Calculated properties

Task: estimate the r2SCAN+rVV10 with PBEsol's Born charges and ε∞ result for Pb-doped Sr4Ti3O10 (Ruddlesden-Popper phase, 1 Sr replaced per 2 formula units) (stress-free, space group P1, the ideal Ruddlesden-Popper cell's axes a ≤ b, single domain at 0 K and fixed strain) (remark: this method missed its lab check; the cell is polar, so this may be a frozen ferroelectric's response).
Answer: a-axis large-signal dielectric constant κ for a ±1 MV/cm field swing 165, a-axis polarisation induced by a field of 1 MV/cm in the less polarisable sense 14.39 μC cm⁻², energy stored per unit volume at 1 MV/cm along a, in the less easily polarised sense 5.65 J/cm³, a-axis polarisation induced by a field of 1 MV/cm in the more polarisable sense 14.60 μC cm⁻² and volumetric energy density on charging to 1 MV cm⁻¹ in the dielectrically softer sense along a 5.71 J/cm³

Q: What does r2SCAN+rVV10 with PBEsol's Born charges and ε∞ give for a perovskite-type CaTiO3/CaHfO3 superlattice with (111) interfaces (period of 1 + 1 cation planes, relaxed to zero stress, P21/c, pseudocubic frame with a ≤ b ≤ c, mechanically clamped single-domain response at 0 K) (remark: this method missed its lab check; r2SCAN+rVV10 overestimates undoped CaTiO3's permittivity)?
A: The dielectric constant perpendicular to the layers from a finite difference between ±1 MV/cm is 44.6, the out-of-plane polarisation induced by a field of 1 MV/cm is 3.86 μC cm⁻² and the Wst (1 MV/cm, E ⊥ layers) is 1.92 J/cm³.

Q: What does DFT-PBEsol give for KNbO3 in its perovskite form ((110) epitaxial film, -2% in-plane biaxial strain, Amm2 (No. 38), apc ≤ bpc, single-domain, T = 0 K, strain held fixed) (remark: the same calculation in r2SCAN+rVV10 missed its lab check; the cell is polar, so this may be a frozen ferroelectric's response)?
A: The through-thickness large-signal dielectric constant κ for a ±1 MV/cm field swing is 28.7, the P_ind normal to the film (E = 1 MV/cm, stiffer sense) is 2.33 μC cm⁻² and the energy density ∫E dP on charging to 1 MV/cm in the stiffer of the two out-of-plane directions is 1.14 J/cm³.

Q: What does DFT (LDA) give for a perovskite-type BaTiO3/BaSnO3 superlattice with (110) interfaces (3 and 1 cation planes in turn, stress-free, space group Pmm2, pseudocubic axes a ≤ b, single domain at 0 K and fixed strain) (remark: the same calculation in r2SCAN+rVV10 missed its lab check; the cell is polar, so this may be a frozen ferroelectric's response)?
A: The dielectric constant perpendicular to the layers from a finite difference between ±1 MV/cm is 60.5, the out-of-plane polarisation induced by a field of 1 MV/cm is 5.26 μC cm⁻² and the Wst (1 MV/cm, E ⊥ layers) is 2.60 J/cm³.

Q: What does DFT-PBEsol give for a perovskite-type SrTiO3/BaZrO3 superlattice with (111) interfaces (1 and 1 cation planes alternating, σ = 0, space group P1, pseudocubic a ≤ b ≤ c, monodomain, T = 0 K, strain held fixed) (remark: the same calculation in r2SCAN+rVV10 missed its lab check; its symmetry isn't settled; omits the quantum motion that keeps real SrTiO3 non-polar)?
A: The dielectric constant perpendicular to the layers from a finite difference between ±1 MV/cm is 115, the polarization induced by 1 MV/cm normal to the layers, in the stiffer sense is 9.90 μC cm⁻², the stored energy density at 1 MV/cm applied perpendicular to the layers, stiffer field sense is 4.53 J/cm³, the polarization induced by 1 MV/cm normal to the layers, in the softer sense is 10.37 μC cm⁻² and the energy density stored at 1 MV/cm normal to the layers, in the softer sense is 4.37 J/cm³.

Task: estimate the DFT-PBEsol result for Ruddlesden-Popper Sr5Ti4O13 with 2 Al for Ti and 1 O vacancy in 2 formula units (lowest arrangement found, stress-free, space group C2, the ideal Ruddlesden-Popper cell's axes a ≤ b, single domain at 0 K and fixed strain) (remark: the same calculation in r2SCAN+rVV10 missed its lab check; the cell is polar, so this may be a frozen ferroelectric's response).
Answer: effective k value along b over ±1 MV/cm 87.8, induced polarization ΔP along b at E = 1 MV/cm 7.69 μC cm⁻² and energy storage density at 1 MV/cm along b 3.27 J/cm³

Q: What does r2SCAN+rVV10 with PBEsol's Born charges and ε∞ give for perovskite-type BaZrO3 with 2 Gd and 1 vacancy, both on the Ba sublattice, per 8 formula units (lowest-energy configuration found, zero stress, Pmm2, pseudocubic axes a ≤ b ≤ c, single domain at 0 K, clamped strain) (remark: not checked against measurements; the cell is polar, so this may be a frozen ferroelectric's response)?
A: The effective k value along c over ±1 MV/cm is 32.9, the induced polarisation along the c axis at 1 MV/cm is 2.82 μC cm⁻² and the stored energy density at 1 MV/cm along the c axis is 1.41 J/cm³.

Task: estimate the DFT-PBEsol result for perovskite BaTiO3 with 4 Sr for Ba and 4 Hf for Ti in 8 formula units (one quasi-random cell, stress-free, space group P1, pseudocubic axes a ≤ b ≤ c, single domain at 0 K and fixed strain) (remark: the same calculation in r2SCAN+rVV10 missed its lab check; the cell is polar, so this may be a frozen ferroelectric's response).
Answer: effective k value along b over ±1 MV/cm 66.2, change in b-axis polarization from 0 to 1 MV/cm, for the stiffer sign of the field 5.45 μC cm⁻², energy-storage density W at E = 1 MV/cm (E ∥ b, stiffer polarity) 2.62 J/cm³, induced dipole moment per unit volume at 1 MV/cm along the dielectrically softer sense of b 6.09 μC cm⁻² and stored energy density at 1 MV/cm along the b axis for the softer field polarity 3.01 J/cm³